DFT results

| Formula | Symmetry | Case | Method | Cleavage energy E_cl [J/m2] |
|---|---|---|---|---|
| WSTe | Pm | sheet, 1 layer | optB88-vdW | 0.31 |
| tantalum tin selenide TaSnSe4 | P2/m | 2D slab, 3 layers | PBE+D3(BJ) | 0.47 |